Calculated properties

[rev-vdW-DF2] the reaction Ru(chd)(CO)3* → Ru(CO)3* + chd* on Ru(10-15), chd: 1,3-cyclohexadiene (remark: this method puts whole depositions too far uphill): reaction energy (each species adsorbed separately) = -1.66 eV